Computed values

With PBE+D3(BJ), we obtain for AuBSe₂ (space group P3m1, trigonal) (-1.5% biaxial strain in the (0001) plane) a strain normal to the (0001) plane of 0.444 %.

Calculations on NbWS4 (space group P-6m2) (+0.8% biaxial strain in the (0001) plane) with rev-vdW-DF2 yield a strain normal to the (0001) plane of -0.221 %.

With PBEsol, we obtain for InAlPAs (space group P3m1, trigonal) (+1% biaxial strain in the (0001) plane) a strain normal to the (0001) plane of -0.509 %.

With PBEsol, we obtain for Hf2Zr2TiN5 (space group R-3m) (+1% biaxial strain in the (0001) plane) a strain normal to the (0001) plane of -0.832 %.

With PBE+D3(BJ), we obtain for Hf₃Te₄ (hafnium telluride) (space group R-3m, rhombohedral) (+1.5% biaxial strain in the (0001) plane) a strain normal to the (0001) plane of -0.616 %.

With PBE, we obtain for Zr₃NbC₄ (zirconium niobium carbide) (space group R-3m, rhombohedral) (-0.5% biaxial strain in the (0001) plane) a strain normal to the (0001) plane of 0.289 %.

With PBE+D3(BJ), we obtain for InGa₃Se₄ (indium gallium selenide) (space group P3m1, trigonal) (-1% biaxial strain in the (0001) plane) a strain normal to the (0001) plane of 0.643 %.

Calculations on 1T-SnSe₂ (-1.2% biaxial strain in the (0001) plane) with PBE+D3(BJ) yield a strain normal to the (0001) plane of 1.278 %.

Calculations on In₃GaSbAs₃ (space group R3m, rhombohedral) (-1% biaxial strain in the (0001) plane) with PBE yield a strain normal to the (0001) plane of 0.533 %.

With rev-vdW-DF2, we obtain for MgSnO3 (space group R3m) (+2% biaxial strain in the (0001) plane) a strain normal to the (0001) plane of -2.583 %.

With r2SCAN, we obtain for HfTi₂W₃N₆ (hafnium titanium tungsten nitride) (space group P3m1, trigonal) (+2% biaxial strain in the (0001) plane) a strain normal to the (0001) plane of -1.138 %.

With PBEsol, we obtain for Al5BN6 (space group R3) (-0.5% biaxial strain in the (0001) plane) a strain normal to the (0001) plane of 0.308 %.

With PBEsol, we obtain for ZrMoCS (space group P-6m2, hexagonal) (+0.5% biaxial strain in the (0001) plane) a strain normal to the (0001) plane of -0.410 %.

With PBE+D3(BJ), we obtain for In4Te2SeS (space group P3m1) (-1% biaxial strain in the (0001) plane) a strain normal to the (0001) plane of 0.731 %.

With r2SCAN, we obtain for WC (tungsten carbide) (space group P6₃mc, hexagonal) (+2% biaxial strain in the (0001) plane) a strain normal to the (0001) plane of -2.528 %.

Calculations on Ga4AlP2As3 (space group R3m) (-0.75% biaxial strain in the (0001) plane) with PBEsol yield a strain normal to the (0001) plane of 0.353 %.

Calculations on ScInO₃ (scandium indium oxide) (space group R32, rhombohedral) (+1% biaxial strain in the (0001) plane) with PBEsol yield a strain normal to the (0001) plane of -1.050 %.

With PBEsol, we obtain for InFe3O6 (space group R3) (+1% biaxial strain in the (0001) plane) a strain normal to the (0001) plane of -1.043 %.

With PBE+D3(BJ), we obtain for TaWSSe₃ (space group P3m1, trigonal) (+0.75% biaxial strain in the (0001) plane) a strain normal to the (0001) plane of -0.214 %.

With PBE, we obtain for ScAlO₃ (scandium aluminum oxide) (space group R32, rhombohedral) (-2% biaxial strain in the (0001) plane) a strain normal to the (0001) plane of 1.544 %.

With PBE, we obtain for K₆ZnTe₄ (potassium zinc telluride) (space group P6₃mc, hexagonal) (-1% biaxial strain in the (0001) plane) a strain normal to the (0001) plane of 1.046 %.

Calculations on Ga5AlP6 (space group P3m1) (+0.5% biaxial strain in the (0001) plane) with PBE yield a strain normal to the (0001) plane of -0.180 %.

Calculations on WSSe (space group P-3m1) (-1% biaxial strain in the (0001) plane) with PBE+D3(BJ) yield a strain normal to the (0001) plane of 0.362 %.

With PBE, we obtain for delafossite LaCuO₂ (space group R-3m, rhombohedral) (+1.5% biaxial strain in the (0001) plane) a strain normal to the (0001) plane of -1.092 %.

Calculations on ZrCo₆Ge₆ (zirconium cobalt germanide) (space group P6/mmm, hexagonal) (-1.5% biaxial strain in the (0001) plane) with PBE yield a strain normal to the (0001) plane of 0.817 %.

Calculations on Mn₂SeTe (space group P-6m2, hexagonal) (+1.2% biaxial strain in the (0001) plane) with PBE yield a strain normal to the (0001) plane of -0.939 %.

With PBEsol, we obtain for HfZrSe₄ (hafnium zirconium selenide) (space group R-3m, rhombohedral) (-3% biaxial strain in the (0001) plane) a strain normal to the (0001) plane of 4.658 %.

With PBE, we obtain for Pb₄SSe₂Te (space group R3m, rhombohedral) (+0.5% biaxial strain in the (0001) plane) a strain normal to the (0001) plane of -0.511 %.

With PBEsol, we obtain for CdZnSSe (space group P3m1) (-1% biaxial strain in the (0001) plane) a strain normal to the (0001) plane of 0.729 %.

With PBEsol, we obtain for Nb₃CN₂ (space group P-3m1, trigonal) (-2.4% biaxial strain in the (0001) plane) a strain normal to the (0001) plane of 2.617 %.

Calculations on HgZn₃S₄ (mercury zinc sulfide) (space group P3m1, trigonal) (+0.75% biaxial strain in the (0001) plane) with PBE yield a strain normal to the (0001) plane of -0.484 %.

Calculations on Ga2NP (space group P3m1) (-1.5% biaxial strain in the (0001) plane) with PBE yield a strain normal to the (0001) plane of 0.691 %.